Computed values

- LiYNCl [R3m], (11-20) surface, 3.5 Å film: DFT (PBEsol) E_vac − E_VBM 3.70 eV
- Cs2TiCl3Br3 [R3m], (11-20) surface, 14.8 Å film: PET-OMat-S (machine-learned potential) surface energy γ 0.06 J m⁻²
- luzonite-type Al0.25Ga0.75As: DFT (PBE) ρ_calc 4.696 g cm⁻³, average nearest-neighbor distance 2.484 angstrom, a-axis lattice constant 5.744 angstrom, average distance from Al to its 4 nearest neighbors 2.480 angstrom, average distance from Ga to its 4 nearest neighbors 2.490 angstrom
- ordered GeS0.5Se0.5 [Pmn21, orthorhombic], As atom occupying a S lattice site (As_S), 25% As: rev-vdW-DF2 a-axis lattice constant 3.741 angstrom, b 10.58 angstrom, cell parameter along the c axis 4.499 angstrom, average bond length at the dopant site (3 nearest neighbors) 2.568 angstrom, volume change per atom -0.101 %